Calculated properties

We ran r2SCAN on the (100) surface plane of LiNaO<sub>4</sub>Se (I-4, no. 82) (13.2 Å thick film) and found that its electron affinity is 3.29 eV.
When the (100) surface plane of AmClO (P4/nmm, no. 129) (3.9 Å thick film) is calculated with HSE06 (remark: doubtful), the electron affinity is 3.62 eV.
When a film with its surfaces parallel to the (0001) planes of Ge<sub>3</sub>N<sub>4</sub> (roughly 8 Å in thickness, outermost N sites occupied by Sb) is calculated with HSE06, the electron affinity is 4.31 eV.
We ran optB86b-vdW on the (110) surface plane of O<sub>3</sub>SrZr (C2/c, no. 15) (11.1 Å thick film) and found that its electron affinity is 2.78 eV.
When an atomically thin sheet of HNbPo<sub>2</sub> (R3m, no. 160) (layer number N = 1) is calculated with rev-vdW-DF2, the electron affinity is 3.42 eV.
When the (100) surface plane of Li<sub>2</sub>MnO<sub>6</sub>Te (C2, no. 5) (9.5 Å thick film) is calculated with PBEsol, the electron affinity is 5.93 eV.
We ran PBEsol on the (100) surface plane of CdCl<sub>2</sub>F<sub>2</sub>Rb<sub>2</sub> (I4/mmm, no. 139) (6.9 Å thick film) and found that its electron affinity is 2.39 eV.
We ran r2SCAN on the (001) surface of SrCo4Ge6 (I-42m) (8.5 Å film) and found that its electron affinity is 4.25 eV.
We ran LDA+U on an atomically thin sheet of Br<sub>4</sub>CrLi (P2/m, no. 10) (layer number N = 1) and found that its electron affinity is 5.69 eV.
We ran r2SCAN+D3(BJ) on the (010) surface plane of NbO<sub>5</sub>V (P2<sub>1</sub>/m, no. 11) (7.4 Å thick film) and found that its electron affinity is 5.02 eV.
When the (001) surface plane of Cl<sub>3</sub>KMn (P2<sub>1</sub>/m, no. 11) (8.0 Å thick film) is calculated with HISS (remark: not the ground state), the electron affinity is 1.72 eV.
When a film with its surfaces parallel to the (10-10) planes of As<sub>2</sub>Ba<sub>3</sub>BiNa<sub>3</sub> (ca. 7 Å thick, in the ordered crystal's own setting, outermost Ba sites occupied by Sr) is calculated with HISS, the electron affinity is 2.24 eV.
We ran PBEsol on the (001) surface of Sc2S3 (Fddd) (21.8 Å film) and found that its electron affinity is 4.44 eV.
We ran r2SCAN on the (010) surface plane of Cd<sub>5</sub>S<sub>3</sub>SeTe (Imm2, no. 44) (4.3 Å thick film) and found that its electron affinity is 3.60 eV.
We ran PBEsol on the (11-20) surface of Ga3B2P3Sb2 (R3m) (5.6 Å film) and found that its electron affinity is 4.72 eV.
When the (11-20) surface plane of MgO (P6<sub>3</sub>mc, no. 186) (6.5 Å thick film) is calculated with vdW-DF, the electron affinity is 2.41 eV. In the lab, MgO (Fm-3m) shows an electron affinity of 0.85 eV.
When the (110) surface plane of O<sub>8</sub>Sn<sub>3</sub>Sr<sub>2</sub> (C2/m, no. 12) (16.7 Å thick film) is calculated with LDA, the electron affinity is 3.54 eV.
When the (110) surface plane of Cl<sub>6</sub>KV (F-43m, no. 216) (10.2 Å thick film) is calculated with LDA, the electron affinity is 6.43 eV.
We ran HSE12 on the (100) surface of InAlAsSb (Pmn21) (10.8 Å film) and found that its electron affinity is 3.59 eV.
We ran TASK on a neutral Cl vacancy in a sheet of CaPb2O2Cl2 (35-atom cell) (remark: doubtful) and found that its electron affinity is 1.80 eV.
We ran r2SCAN+D3(BJ) on an atomically thin sheet of S<sub>4</sub>Te<sub>2</sub>W<sub>3</sub> (Cm, no. 8) (2 ML) (remark: doubtful) and found that its electron affinity is 3.17 eV.
When the (100) surface plane of BaCu<sub>2</sub>HfSe<sub>4</sub> (I222, no. 23) (12.6 Å thick film) is calculated with HSE06, the electron affinity is 3.64 eV.
When a film with its surfaces parallel to the (100) planes of Cs<sub>2</sub>F<sub>5</sub>MoO (slab thickness ca. 10 Å, Miller indices {110} in the underlying cubic lattice, Cl substitution at the outermost F positions) is calculated with r2SCAN, the electron affinity is 4.17 eV.
We ran MVS on the (100) surface plane of ordered InP<sub>0.4</sub>As<sub>0.6</sub> (I-4m2, no. 119) (8.5 Å thick film) and found that its electron affinity is 3.74 eV.